Sr₅Ag₄In (P4/mmm) | r²SCAN | worst-axis ρ0λ: 28.9 ×10⁻¹⁶ Ω m²
ZnIn2TeS3 (P2/m) | HSE | calculated Eg: 1.6 eV
RbLi₂AsSe₄ (I4̄2m) | r2SCAN+rVV10 | Rb-site Vzz: 0.121 ×10²¹ V/m² | EFG asymmetry parameter η at the Rb site: 0.00 | magnitude of the Rb quadrupole coupling constant: 0.391 MHz | highest pure quadrupole resonance frequency of rubidium: 0.196 MHz | Li-site Vzz: 0.132 ×10²¹ V/m² | EFG asymmetry parameter η at the Li site: 0.00
C₁₈H₁₂O₄S₄ (P1̄) | r2SCAN+rVV10 | energy offset between the first and second valence bands: 0.49 eV
Pr4As3 (I-43d) | r2SCAN+rVV10 | unscreened intraband plasma energy: 2.45 eV | lowest plasmon energy: 14.85 eV | solar absorptance at zero transmittance: 56 % | daylight transmittance of a 10 nm film: 41 % | average imaginary part of the interband relative permittivity (800–2500 nm): 18
Cs₂KGaSb₂ (Ibam) | r2SCAN+rVV10 | Ga 4p orbital occupancy per atom: 2.0 | Sb 5s orbital occupancy per atom: 1.6 | DOS-weighted average of E − E_VBM over occupied Sb 5s states: -8.14 eV | Sb 5p orbital occupancy per atom: 4.2 | DOS-weighted average of E − E_VBM over occupied Sb 5p states: -1.17 eV
La₃Co₁₃B₂ (P6/mmm) | r²SCAN | average Bader charge of La: 1.37 e | average Bader charge of Co: -0.24 e | average Bader charge of B: -0.52 e
ScZrNi (Pnma) | r²SCAN | C11: 126 GPa | C12: 70.4 GPa | C13: 88.6 GPa | C22: 155 GPa | C23: 76.9 GPa | C33: 159 GPa